Calculations on HCl-mediated Ge–O bond scission in the GeO model cluster Ge(OH)-OGeOH in water (explicit solvation by 3 extra waters, 1 molar etchant in preassociated form, associative channel) with B3LYP-D4/C-PCM (remark: this method missed its lab check) yield a Gibbs free energy rise ΔG (25 °C, between the two barrier-defining points of ωB97M-V) of 18.2 kJ mol⁻¹.
With B3LYP-D4/C-PCM, we obtain for the aqueous cleavage of the Ge-Ge bond of GeH(GeH3)(OH)-GeH3 (a cluster model of germanium) by water (helped by H3PO4) (3 further explicit waters, etchant at 1 mol/L, direct path with no adduct) (remark: this method missed its lab check; ωB97M-V's barriers for Ge and SiGe are far above those from measured etch rates) a Gibbs free energy rise ΔG (25 °C, between the two barrier-defining points of ωB97M-V) of 147.5 kJ mol⁻¹.
Calculations on the silicon nitride wet-etch step in which water, aided by H3PO4, cleaves the Si-N bond of the model cluster SiF3-NHSi(OH)3 in aqueous solution (associative attack at 1 molar etchant, with 3 more water molecules included explicitly) with B3LYP-D4/C-PCM (remark: this method missed its lab check; ωB97M-V's Si-N barriers are far below those from measured etch rates) yield a Gibbs free energy rise ΔG (25 °C, between the two barrier-defining points of ωB97M-V) of 57.6 kJ mol⁻¹.
Calculations on Si–O bond breaking by HF2⁻ in aqueous solution for Si(CF3)(OH)2–OSiH3, a cluster model of a low-k dielectric film or silane monolayer (associative attack at 1 molar etchant, with 3 more water molecules included explicitly) with B3LYP-D4/C-PCM (remark: this method missed its lab check) yield a Gibbs free energy rise ΔG (25 °C, between the two barrier-defining points of ωB97M-V) of 29.2 kJ mol⁻¹.
Calculations on the rupture of the silicon-silicon bond in SiH(OSiH3)2-SiH3 (a molecular model of native oxide on Si) on attack by the NH2O⁻ ion in water (associative attack at 1 molar etchant, with 3 more water molecules included explicitly) with B3LYP-D4/C-PCM (remark: this method missed its lab check) yield a Gibbs free energy rise ΔG (25 °C, between the two barrier-defining points of ωB97M-V) of 21.2 kJ mol⁻¹.
Calculations on acid hydrolysis of the Si-O bond in the Si(OH)3-OSi(CH3)3 cluster model of a silylated oxide or low-k film by H3O⁺ in aqueous solution (associative attack at 1 molar etchant, with 3 more water molecules included explicitly) with B3LYP-D4/C-PCM (remark: this method missed its lab check; probably too high, as the hydronium must stay beside the bond) yield a Gibbs free energy rise ΔG (25 °C, between the two barrier-defining points of ωB97M-V) of 98.1 kJ mol⁻¹.
With B3LYP-D4/C-PCM, we obtain for the aqueous oxidation of the Si-Si bond of Si(OH)3-Si(SiH3)(GeH3)2 (a cluster model of SiGe) by H2O2 (3 further explicit waters, etchant at 1 mol/L, multistep oxidation) (remark: this method missed its lab check) a Gibbs free energy rise ΔG (25 °C, between the two barrier-defining points of ωB97M-V) of 86.4 kJ mol⁻¹.
With B3LYP-D4/C-PCM, we obtain for HCl-mediated Ga–N bond scission in the GaN model cluster GaCl2(H2O)-NHGa(OH)2(H2O) in water (pathway with the new ligand coordinating to the metal first, 3 additional explicit waters, preformed etchant complex at 1 mol/L) (remark: this method missed its lab check; the metal has fewer neighbors than in many solids, so may react far more easily than its film; the metal may hold too few waters; ωB97M-V's barriers on metals are below measured ones; forms with a further bridge, which can be much lower, were left out) a Gibbs free energy rise ΔG (25 °C, between the two barrier-defining points of ωB97M-V) of 71.3 kJ mol⁻¹.